DFT results

A sheet of TaNbMo2Se8 (+0.75% uniaxial strain in its plane, at right angles to a shortest lattice vector) was studied in DFT (LDA), where its work function equals 5.7 eV.